Computed values

## tetragonal BaP<sub>2</sub>F<sub>12</sub> in P-4m2, no. 115
r2SCAN+rVV10 results
vertical distance between the top and bottom atoms of a layer: 7.23 Å
strain ε of the layer when freed from the bulk: -5.4 %
bulk interlayer spacing: 6.43 Å
minimum interatomic separation between neighbouring layers: 2.80 Å

## tetragonal ordered ZnGe<sub>0.5</sub>Si<sub>0.5</sub>P<sub>2</sub> in I-4, no. 82, H at an interstitial site, in the growth that favours it most
r2SCAN with HSE06 band edges results
defect formation energy with E<sub>F</sub> halfway between the VBM and CBM: 1.73 eV

## monoclinic Lu<sub>2</sub>SiO<sub>5</sub> in P2<sub>1</sub>/c, no. 14, neutral vacancy on the O sublattice, site 4e at 0.36 0.06 0.68, O-rich
r2SCAN results
E<sub>f</sub> (unrelaxed): 6.47 eV
change in total magnetization: 0.0 Bohr magnetons

## Co<sub>2</sub>Mn<sub>0.5</sub>Nb<sub>0.5</sub>Ga in Fm-3m, no. 225, chemically disordered alloy
r2SCAN results
formation energy from the elements: -0.28 eV atom⁻¹